Calculated properties

germanium, Nb(Ge) by r2SCAN meta-GGA => off-center distance of the Nb dopant, charge state 0 0.24 angstrom, off-center distance of the Nb dopant, charge state -1 0.11 angstrom